First-principles data

Calculations on Au2CuAg3In8 (P1) with r2SCAN meta-GGA yield a calculated E_g of 0.00 eV.
Calculations on the (11-20) surface of Au1 In1 Sb1 (P3m1, #156) (film 6.1 angstroms in thickness) with GGA-PBEsol yield a calculated E_g of 0.00 eV.
Calculations on Al1 Cu1 Lu1 (P-62m, #189) with BEEF-vdW yield a calculated E_g of 0.00 eV.
Calculations on Fe1 Ni1 V1 Zn3 (I4/mmm, #139) with DFT-LDA (remark: doubtful) yield a calculated E_g of 0.00 eV.
With PBEsol+DMFT, we obtain for Pd2 Pt7 (P-31m, #162) a calculated E_g of 0.00 eV.
With DFT-LDA, we obtain for the (11-20) surface of Bi1 Cd1 Sb1 (P3m1, #156) (film 6.4 angstroms in thickness) a calculated E_g of 0.00 eV.
Calculations on the (001) surface of Cs1 Ga1 Hg2 Se4 (I222, #23) (film 13.7 angstroms in thickness) with HSE06 hybrid DFT yield a calculated E_g of 2.53 eV.
With HSE06 hybrid DFT, we obtain for the (101) surface of GeSi2 (I41/amd) (15.2 Å film, hydrogen-capped) a calculated E_g of 1.44 eV.
With BEEF-vdW, we obtain for the (110) surface of Cu1 Hf1 Pd1 (I4mm, #107) (film 7.1 angstroms in thickness) a calculated E_g of 0.00 eV.
With WC, we obtain for the (110) surface of Ir1 Pt1 Sc2 (P4/mmm, #123) (film 9.1 angstroms in thickness) a calculated E_g of 0.00 eV.
Calculations on the (110) surface of CaY2Se4 (Imma) (11.6 Å film) with HSE06 hybrid DFT yield a calculated E_g of 2.49 eV.
Calculations on Ta3 W1 (R-3m, #166) with r²SCAN+SOC yield a calculated E_g of 0.00 eV.